Compound; Space group; Case; Functional; Average volume per atom [Å3/atom]
HfPtS4; P2/m, No. 10; (100) plane strained biaxially by -1.2%; SevenNet-0+D3(BJ) (machine-learned potential); 18.6
PtCu5Sn6; C2/m, No. 12; -; PBEsol; 18.6
beta-lithium aluminide; Fd-3m, No. 227; -; LDA; 15.2
Ga2NP; R3m, No. 160; -; r2SCAN; 15.7